Computed values

When Pd7V in I4/mmm is calculated with DFT (PBEsol), the elastic stiffness coefficient c33 is 278.6 GPa, the elastic stiffness coefficient c44 is 108.6 GPa, the polycrystalline Poisson's ratio ν (Hill average) is 0.332, the polycrystalline longitudinal elastic wave velocity vl is 5.239 km s⁻¹, the polycrystalline transverse sound velocity is 2.625 km s⁻¹ and the Debye temperature (elastic) is 361.2 K. We ran DFT (PBEsol) on Ag2Cr2Se6Ti in P-31m and found that its elastic stiffness coefficient c33 is 90.42 GPa, its elastic stiffness coefficient c44 is 13.31 GPa, its largest on-site spin moment is 2.846 μB, its polycrystalline Poisson's ratio ν (Hill average) is 0.376, its polycrystalline longitudinal elastic wave velocity vl is 3.896 km s⁻¹ and its polycrystalline transverse sound velocity is 1.737 km s⁻¹. When AuC3Ta4 in P6_3/mmc is calculated with hybrid DFT (HSE06), the elastic stiffness coefficient c33 is 424.4 GPa, the elastic stiffness coefficient c44 is 100.7 GPa and the polycrystalline Poisson's ratio ν (Hill average) is 0.294. When AlBaO8P2 in P-3m1 is calculated with DFT (r2SCAN), the elastic stiffness coefficient c33 is 89.51 GPa, the elastic stiffness coefficient c44 is 40.80 GPa, the polycrystalline Poisson's ratio ν (Hill average) is 0.259, the polycrystalline longitudinal elastic wave velocity vl is 6.409 km s⁻¹, the polycrystalline transverse sound velocity is 3.653 km s⁻¹ and the Debye temperature (elastic) is 507.5 K. When AgBa4Mg3 in P4/mmm is calculated with DFT (PBEsol), the elastic stiffness coefficient c33 is 27.04 GPa, the elastic stiffness coefficient c44 is 16.29 GPa, the polycrystalline Poisson's ratio ν (Hill average) is 0.251, the polycrystalline longitudinal elastic wave velocity vl is 2.948 km s⁻¹, the polycrystalline transverse sound velocity is 1.699 km s⁻¹ and the Debye temperature (elastic) is 168.1 K. When Cd2GaLiS4 in I-42m is calculated with DFT (PBEsol), the elastic stiffness coefficient c33 is 66.33 GPa, the elastic stiffness coefficient c44 is 28.79 GPa, the polycrystalline Poisson's ratio ν (Hill average) is 0.341, the polycrystalline longitudinal elastic wave velocity vl is 4.424 km s⁻¹, the polycrystalline transverse sound velocity is 2.175 km s⁻¹ and the Debye temperature (elastic) is 258.1 K. We ran hybrid DFT (HSE06) on TiAuAl2 in P4/mmm and found that its elastic stiffness coefficient c33 is 211.7 GPa, its elastic stiffness coefficient c44 is 78.98 GPa and its polycrystalline Poisson's ratio ν (Hill average) is 0.272. We ran hybrid DFT (HSE06) on ZrCuGe in I4/mmm and found that its elastic stiffness coefficient c33 is 265.3 GPa, its elastic stiffness coefficient c44 is 75.82 GPa and its polycrystalline Poisson's ratio ν (Hill average) is 0.234. We ran DFT (PBEsol) on Ga4IrRh2Sr in R-3m and found that its elastic stiffness coefficient c33 is 118.6 GPa, its elastic stiffness coefficient c44 is 52.64 GPa, its polycrystalline Poisson's ratio ν (Hill average) is 0.266, its polycrystalline longitudinal elastic wave velocity vl is 4.354 km s⁻¹, its polycrystalline transverse sound velocity is 2.457 km s⁻¹ and its Debye temperature (elastic) is 313.4 K. When Cu3Sc2 in I4/mmm is calculated with DFT (PBEsol), the elastic stiffness coefficient c33 is 143.7 GPa, the elastic stiffness coefficient c44 is 54.82 GPa, the polycrystalline Poisson's ratio ν (Hill average) is 0.334, the polycrystalline longitudinal elastic wave velocity vl is 5.141 km s⁻¹, the polycrystalline transverse sound velocity is 2.566 km s⁻¹ and the Debye temperature (elastic) is 344.7 K. When Cu4Sc3Si2 in P-62m is calculated with DFT (PBEsol), the elastic stiffness coefficient c33 is 184.6 GPa, the elastic stiffness coefficient c44 is 91.22 GPa, the polycrystalline Poisson's ratio ν (Hill average) is 0.265, the polycrystalline longitudinal elastic wave velocity vl is 6.233 km s⁻¹, the polycrystalline transverse sound velocity is 3.525 km s⁻¹ and the Debye temperature (elastic) is 472.6 K. We ran DFT (PBEsol) on Y3IrAu2In3 in P-62m and found that its elastic stiffness coefficient c33 is 112.4 GPa, its elastic stiffness coefficient c44 is 58.07 GPa, its polycrystalline Poisson's ratio ν (Hill average) is 0.324, its polycrystalline longitudinal elastic wave velocity vl is 3.934 km s⁻¹, its polycrystalline transverse sound velocity is 2.009 km s⁻¹ and its Debye temperature (elastic) is 240.2 K. When GeNiPd in P-62m is calculated with DFT (PBEsol), the elastic stiffness coefficient c33 is 211.2 GPa, the elastic stiffness coefficient c44 is 89.49 GPa, the polycrystalline Poisson's ratio ν (Hill average) is 0.376, the polycrystalline longitudinal elastic wave velocity vl is 5.082 km s⁻¹, the polycrystalline transverse sound velocity is 2.269 km s⁻¹ and the Debye temperature (elastic) is 322.8 K. When ordered Sr0.5Ca1.5Zn in P4/mmm is calculated with DFT (PBEsol), the elastic stiffness coefficient c33 is 43.28 GPa, the elastic stiffness coefficient c44 is 15.26 GPa, the polycrystalline Poisson's ratio ν (Hill average) is 0.216, the polycrystalline longitudinal elastic wave velocity vl is 3.926 km s⁻¹, the polycrystalline transverse sound velocity is 2.363 km s⁻¹ and the Debye temperature (elastic) is 249.0 K. We ran DFT (PBEsol) on Ruddlesden-Popper Cd2Cl7Rb3 and found that its elastic stiffness coefficient c33 is 44.18 GPa, its elastic stiffness coefficient c44 is 6.89 GPa, its polycrystalline Poisson's ratio ν (Hill average) is 0.321, its polycrystalline longitudinal elastic wave velocity vl is 3.375 km s⁻¹, its polycrystalline transverse sound velocity is 1.733 km s⁻¹ and its Debye temperature (elastic) is 187.4 K. When Cd3Mg2S3Te2 in R3m is calculated with DFT (PBEsol), the elastic stiffness coefficient c33 is 80.43 GPa, the elastic stiffness coefficient c44 is 12.22 GPa, the polycrystalline Poisson's ratio ν (Hill average) is 0.358, the polycrystalline longitudinal elastic wave velocity vl is 3.936 km s⁻¹, the polycrystalline transverse sound velocity is 1.851 km s⁻¹ and the Debye temperature (elastic) is 205.3 K.